Calculations on ZrPdSe₄ (space group P2/m) (+1.2% uniaxial strain parallel to [001]) with r2SCAN+rVV10 yield a DOS within ~0.2 eV of E_F of 0.206 states/eV per atom. Calculations on a sheet of HfZrO3Te (-1% uniaxial strain along a shortest lattice vector) with PET-MAD-S 1.6 (machine-learned potential) yield an energy relative to the unstrained structure of 1.001 meV per atom and a uniaxial stress (tension positive) of -1.332 N/m.